First-principles data

- trigonal AgMgGaF6 (No. 163): r2SCAN meta-GGA vibrational free energy (50 K) 52 meV/atom, vibrational free energy (100 K) 49 meV/atom, vibrational free energy (200 K) 36 meV/atom, vibrational free energy (298 K) 14 meV/atom, vibrational free energy (600 K) -92 meV/atom, vibrational free energy (1000 K) -289 meV/atom